DFT results

r2SCAN+rVV10 gives Co$_{4}$AgSe$_{8}$(001) surface (F-43m) (10.0 Å thin film) a vacuum work function of 5.51 eV. r2SCAN+rVV10 gives SrAgCrTe3 (P21/m) a max. atomic spin moment m$_{s}$ of 3.353 μ_B. r2SCAN+D3(BJ) predicts that the (11-20) face of lutetium oxyselenide (Lu$_{2}$O$_{2}$Se) (P6$_{3}$/mmc) (5.6 Å thin film) has a valence band maximum below the vacuum level of 5.21 eV. HSE predicts that a Te dopant on a Se site (TeSe) (next to 4 Zn) in Cd$_{2}$Zn$_{2}$SSe$_{3}$ (R3m) (site fraction 1/12) has a calculated widest band gap in the vicinity of the Fermi level of 1.612 eV and a calculated occupied-unoccupied gap of 1.612 eV. r²SCAN gives Hf$_{2}$NiC(110) surface (Cmcm) (13.1 Å thin film) an average distance from each atom to its closest neighbor of 2.276 Å, a film thickness (nucleus to nucleus) of 12.58 Å and a shortest interatomic distance of 2.077 Å. rMS-RPBEl gives MnFe$_{2}$CoPt$_{2}$(110) surface (P4mm) (3.7 Å thin film) a magnetization M of 2.19 μB per atom. r2SCAN+SOC predicts that HfZr$_{4}$NbN$_{6}$ (P3m1) has a density of states within about 0.4 eV of the Fermi energy of 0.332 states/eV per atom. GGA-PBEsol gives NbW$_{3}$Mo$_{6}$(010) surface (P2$_{1}$/m) (4.4 Å thin film) a vacuum work function of 4.51 eV. GGA-PBEsol gives BaAu$_{2}$(110) surface (I4$_{1}$/amd) (4.7 Å thin film) a vacuum work function of 2.86 eV. HSE predicts that V$_{7}$Mo$_{2}$(100) surface (C2/m) (9.0 Å thin film) has a density of states within about 0.2 eV of the Fermi energy of 0.712 states/eV per atom. r²SCAN gives the neutral Ti vacancy (VTi) in Zr$_{3}$TiN$_{4}$ (Cmmm) (32-atom supercell, referenced to the pure elements) a formation energy of 2.56 eV. HSE gives In$_{2}$GaAlPAs$_{3}$ (Fmm2) a calculated E$_{gap}$ of 1.27 eV. r²SCAN gives Rb4K4Ag4AsP3 (Cm) (remark: doubtful) a direction-averaged hole mass m$_{h}$ (harmonic mean) of 2.718 m_0. rVV10 gives SnPtS$_{2}$Te$_{2}$ (Pm) (remark: doubtful: it relaxed to a cell whose proportions differ from the given one's by over 8%) a bulk elastic modulus of 45 GPa. GGA-PBEsol predicts that strontium thiogallate (SrGa$_{2}$S$_{4}$) (I422) has a ΔH$_{f}$ of -1.18 eV per atom. r2SCAN+D3(BJ)-ATM+SOC predicts that a Ga dopant on a Sb site (GaSb) in rhombohedral antimony tritelluride (R-3m) (site fraction 1/14) (remark: doubtful: it includes the strain energy of another functional's geometry) has a ΔE$_{sub}$ of -0.06 eV. HSE predicts that Cd$_{2}$SnSeS$_{3}$ (P1) has a volume of 27.0 Å3/atom. GGA-PBEsol predicts that the neutral Se vacancy (VSe) (site 1 of 2) in a sheet of HBiSe$_{2}$O$_{6}$ (periodic cell with 30 atoms) (remark: doubtful) has an electron affinity (EA) of 4.59 eV. PET-OMat-S (machine-learned potential) gives Sc$_{7}$Ge$_{2}$Te$_{2}$(010) surface (Imm2) (6.9 Å thin film) a γ$_{surf}$ of 1.36 J/m2. GGA-PBEsol predicts that the neutral Zr vacancy (VZr) (site 2 of 3) in Hf$_{3}$Zr$_{5}$N$_{8}$ (P-1) (32-atom supercell, referenced to the pure elements) has a formation energy of 3.26 eV. WC predicts that the (111) face of selenium (Se) (Pm-3m) (6.4 Å thin film) has a calculated E$_{gap}$ of 0.00 eV. Measurements on bulk Se (gray, helical chains, P3121) find a band gap of 1.84 eV. r2SCAN+SOC gives a Ge dopant on a C site (GeC) in Mg$_{2}$Rh$_{6}$C (Fm-3m) (site fraction 1/4) a density of states within about 0.4 eV of the Fermi energy of 0.812 states/eV per atom. r²SCAN predicts that neutral N at an interstitial site ($\mathrm{N_{i}}$) in SrMgAlSn$_{2}$ (I-4m2) (periodic cell with 45 atoms) has a density of states within about 0.4 eV of the Fermi energy of 0.324 states/eV per atom. r²SCAN predicts that a Cd dopant on a Ga site (CdGa) (site 3 of 3) in Ga$_{7}$P$_{6}$As (R3) (site fraction 1/14) has a ΔE$_{sub}$ of 1.71 eV.